formula, space group, system, functional, result
InGaS2, P-6m2, under 0.5 GPa, r²SCAN+D3(BJ)-ATM, mean atomic volume 23.7 Å³ per atom
Nb2Mo2Se7Te, P3m1, -, GFN1-xTB (tight binding), density of states within about 0.4 eV of the Fermi energy 0.547 states/eV per atom
Ti8Al2C3N3, P-3m1, -, MACE-MPA-0 (machine-learned potential), arithmetic mean of the Voigt and Reuss shear moduli 135.6 GPa; Young's modulus E in the Hill approximation 328.3 GPa; c11 403.0 GPa; c12 113.3 GPa; c13 94.59 GPa; c33 308.6 GPa
NbVO5, Cm, +6.75% [010]/[100] shear strain, DFT-PBE, conduction-band effective mass 1.60 m₀